DFT results

crystal	space group	system	functional	remark	result
α-SnO	-	H interstitial defect next to an Y substitutional on Sn, charge 0, C4v symmetry, local vibrational mode: the highest of 2, mainly a stretch of Y-H	DFT (r2SCAN)	-	harmonic vibrational wavenumber 1367 cm⁻¹; harmonic LVM frequency ω after D-for-H substitution at the defect 973 cm⁻¹
alpha-quartz SiO2	-	H interstitial defect next to a Hf substitutional on Si, charge -1, C1 symmetry, local vibrational mode: the 3rd highest of 4, in a phonon gap	PBEsol at r²SCAN's lattice	its lab check passed, but had no case like this	harmonic wavenumber for a supercell of 72 lattice sites with single-k-point sampling 947 cm⁻¹
A-type La2O3	-	Al substitutional on La, charge 0, C3 but nearly C3v symmetry, local vibrational mode: the 2nd highest of 3, mostly of atoms other than the defect's Al	HSE06 at r²SCAN's lattice	its lab check passed, but had no case like this	harmonic vibrational wavenumber 664 cm⁻¹
2×1-reconstructed (100) face of silicon with one hydrogen atom chemisorbed on every dimer atom	-	band of the antisymmetric Mo-Cl stretch of Cl bonded to Mo (the higher in wavenumber of 2 such; one mode per cell) at the reacting site after the step Si-H* + MoCl5 → Si-MoCl4* + HCl, 1.2 nm² supercell	r²SCAN+rVV10	the product may have lower forms	ω_harm 422 cm⁻¹; harmonic frequency with H replaced by D 422 cm⁻¹
gaseous [LiBr]2	-	name: lithium bromide dimer	ωB97X-D3(BJ)	-	ω_1 (harmonic, 6 modes in ascending order) 138 cm⁻¹; ω_2 (harmonic, 6 modes in ascending order) 152 cm⁻¹; ω_3 (harmonic, 6 modes in ascending order) 349 cm⁻¹; ω_4 (harmonic, 6 modes in ascending order) 445 cm⁻¹; ω_5 (harmonic, 6 modes in ascending order) 446 cm⁻¹; ω_6 (harmonic, 6 modes in ascending order) 511 cm⁻¹
HfO2 (hafnium oxide)	Pca2_1, orthorhombic	H interstitial defect next to a Si substitutional on Hf, charge -1, C1 symmetry, local vibrational mode: the 3rd highest of 6, a bend or wag of H across its bond to Si	HSE06 at r²SCAN's lattice	-	harmonic vibrational wavenumber 944 cm⁻¹
corundum (Al2O3)	-	N substitutional on O next to a C substitutional on Al, charge 0, C1 symmetry, local vibrational mode: the highest of 3, shared by the defect's C and N	PBEsol at r²SCAN's lattice	its lab check passed, but had no case like this	harmonic vibrational wavenumber 1498 cm⁻¹
AlN(10-10) slab with a single H adsorbed on every top-layer N and a single NH2 on every top-layer Al	-	band of the antisymmetric N-H stretch of NH2 bonded to Al (one mode per cell) at the reacting site after the step N-H* + Hf(NEtMe)4 → N-Hf(NEtMe)3* + HNEtMe, 0.9 nm² supercell	rev-vdW-DF2	the product may have lower forms	ω_harm 3471 cm⁻¹
β-Si3N4(0001) with 6.0 NH2 and 6.0 NH per nm²	-	band of the torsion of CH3 bonded to N (mixed with the torsion of CH3 bonded to C; 2 modes per cell) at the reacting site after the step N-H* + Hf(NEtMe)4 → N-Hf(NEtMe)3* + HNEtMe, 1.5 nm² cell	rev-vdW-DF2	such values missed their lab check in r2SCAN+rVV10; the product may have lower forms; less sure, as it couples to atoms that were held	intensity-weighted average harmonic wavenumber 311 cm⁻¹
gaseous ZnH(SH)⁻	-	doublet, anion of: hydrido(sulfanyl)zinc	ωB97X-D3(BJ)	-	ω_1 (harmonic, 6 modes in ascending order) 283 cm⁻¹; ω_2 (harmonic, 6 modes in ascending order) 314 cm⁻¹; ω_3 (harmonic, 6 modes in ascending order) 393 cm⁻¹; ω_4 (harmonic, 6 modes in ascending order) 584 cm⁻¹; ω_5 (harmonic, 6 modes in ascending order) 1533 cm⁻¹; ω_6 (harmonic, 6 modes in ascending order) 2760 cm⁻¹
gaseous RuOF	-	name: fluorooxoruthenium	ωB97X-D3(BJ)	a ground state's spin is unsure	ω_1 (harmonic, 3 modes in ascending order) 148 cm⁻¹; ω_2 (harmonic, 3 modes in ascending order) 655 cm⁻¹; ω_3 (harmonic, 3 modes in ascending order) 1123 cm⁻¹
HfZrO4	Pc	vacancy of Zr next to interstitial H, polar orthorhombic phase, Hf and Zr in alternate (001) planes, charge -3, C1 symmetry, local vibrational mode: the highest of 2, mainly a stretch of O-H	HSE06 at r²SCAN's lattice	-	harmonic vibrational wavenumber 3787 cm⁻¹
wurtzite GaN	P63mc	interstitial H next to interstitial H, charge 0, C3v symmetry, local vibrational mode: the 3rd highest of 3, mainly a rattling of the whole H2 molecule	PBEsol at r²SCAN's lattice	-	harmonic vibrational wavenumber 869 cm⁻¹
HfSiO4	I41/amd	Si on Hf's site next to a vacancy of O, charge +2, Cs symmetry, local vibrational mode: the 4th highest of 5, mostly of atoms other than the defect's Si, in a phonon gap	DFT (r2SCAN)	its lab check passed, but had no case like this	harmonic vibrational wavenumber 786 cm⁻¹
4H-SiC	-	H interstitial defect next to a Cl substitutional on C, 4H polytype, charge +2, Cs symmetry, local vibrational mode: the 3rd highest of 3, a bend or wag of H across its bond to Si	RPBE at r²SCAN's lattice	the structure may be metastable in r2SCAN	harmonic vibrational wavenumber 1250 cm⁻¹
Si0.5Ge0.5(100)-(2×1) at 1 ML H coverage (one H on each dimer atom)	-	band of the Si-H stretch of SiH bonded to two Ge and Si (mixed with the Si-H stretch of SiH bonded to Ge and two Si; 2 modes per cell), 1.2 nm² supercell	r²SCAN+rVV10	one random arrangement of the alloy	intensity-weighted average harmonic wavenumber 2161 cm⁻¹; Morse-estimated fundamental ν_01 2080 cm⁻¹; harmonic frequency with H replaced by D 1555 cm⁻¹
gaseous PO2I⁺	-	doublet, cation of: iododioxophosphorus	ωB97X-D3(BJ)	-	ω_1 (harmonic, 6 modes in ascending order) 104 cm⁻¹; ω_2 (harmonic, 6 modes in ascending order) 230 cm⁻¹; ω_3 (harmonic, 6 modes in ascending order) 333 cm⁻¹; ω_4 (harmonic, 6 modes in ascending order) 443 cm⁻¹; ω_5 (harmonic, 6 modes in ascending order) 1175 cm⁻¹; ω_6 (harmonic, 6 modes in ascending order) 1560 cm⁻¹
Ge(100)-(2×1):H,OH (one of each per dimer, OH at the same end of every dimer in a row)	-	band of the O-H stretch of OH bonded to Ge (3 modes per cell) at the reacting site before the step O-H* + MoO2Cl2 → O-MoO2Cl* + HCl, 1.3 nm² supercell	DFT (PBEsol)	-	intensity-weighted average harmonic wavenumber 3655 cm⁻¹
gaseous ZrH2	-	name: zirconium dihydride	ωB97X-D3(BJ)	-	ω_1 (harmonic, 3 modes in ascending order) 576 cm⁻¹; ω_2 (harmonic, 3 modes in ascending order) 1615 cm⁻¹; ω_3 (harmonic, 3 modes in ascending order) 1644 cm⁻¹